{"formula": "Zr4InGe", "sg": "P4/mcc", "xc": "r²SCAN", "NN Ge–Ge separation [Å]": 2.78, "NN In–In separation [Å]": 2.78, "shortest Zr–Ge distance [Å]": 2.86}
{"formula": "KLiPu2Cl8", "sg": "P2/m", "xc": "r2SCAN+U", "cell volume per atom [Å³/atom]": 30.0}
{"formula": "C16H18BrNO4", "sg": "P21, monoclinic", "xc": "r2SCAN+rVV10", "hole effective mass along the a axis [m0]": 5.3, "hole mass along the b-axis [m0]": 11}
{"formula": "Ni6IrCu2", "sg": "C2/m", "xc": "r²SCAN", "n(Ni 3d) per atom summed over filled states": 8.8, "centroid of the occupied Ni 3d PDOS (EF = 0) [eV]": -1.99, "n(Ir 5d) per atom summed over filled states": 8.0, "centroid of the occupied Ir 5d PDOS (EF = 0) [eV]": -3.96, "n(Cu 3d) per atom summed over filled states": 9.8, "centroid of the occupied Cu 3d PDOS (EF = 0) [eV]": -2.92}
{"formula": "EuInN", "sg": "P4/nmm", "xc": "r²SCAN", "width of the hyperbolic region [eV]": 0.50, "average interband ε₂ between 800 and 2500 nm": 22}
{"formula": "Al4GaPd2", "sg": "R-3m, rhombohedral", "xc": "r²SCAN", "ε2 at 3 eV excluding the intraband (Drude) term": 13, "ε2 at 5 eV excluding the intraband (Drude) term": 6.2}
{"formula": "K4Rh3IrS8", "sg": "R-3m", "xc": "r²SCAN", "electric field gradient Vzz at Rh [×10²¹ V/m²]": 2.55, "EFG asymmetry (Rh)": 0.07}
{"formula": "GaNb2Sb3", "sg": "P-4m2, tetragonal", "xc": "r²SCAN", "Nb 4d projected DOS at the Fermi level (states/eV per Nb atom)": 0.54, "Ga 4s projected DOS at the Fermi level (states/eV per Ga atom)": 0.010, "Ga 4p projected DOS at the Fermi level (states/eV per Ga atom)": 0.059, "Sb 5s projected DOS at the Fermi level (states/eV per Sb atom)": 0.007, "Sb 5p projected DOS at the Fermi level (states/eV per Sb atom)": 0.094}
{"formula": "F9In3V2", "sg": "R-3c, rhombohedral", "xc": "r2SCAN+U", "shortest V–F distance [Å]": 1.89, "shortest In–F distance [Å]": 2.54}
{"formula": "CrHfTe4", "sg": "P2/m, monoclinic", "xc": "r2SCAN+rVV10", "Cr 3d projected DOS at the Fermi level (states/eV per Cr atom)": 0.27, "Hf 5d projected DOS at the Fermi level (states/eV per Hf atom)": 0.18, "Te 5s projected DOS at the Fermi level (states/eV per Te atom)": 0.007, "Te 5p projected DOS at the Fermi level (states/eV per Te atom)": 0.40}
{"formula": "KCrP2S7", "sg": "C2", "xc": "r²SCAN", "largest sphere-integrated spin magnetic moment [μ_B]": 2.72}
{"formula": "Cs2AgCuF6", "sg": "I4/mmm", "xc": "r2SCAN+U", "average Cs Bader charge [e]": 0.92, "average Ag Bader charge [e]": 1.22, "average Cu Bader charge [e]": 1.42, "average F Bader charge [e]": -0.75}